- Ba3Pd3Cu (space group C2/m): DFT-r2SCAN states at the Fermi level 0.32 per eV per atom
- La2NiPt4Si3 (space group P-4m2): DFT-r2SCAN states at the Fermi level 0.69 per eV per atom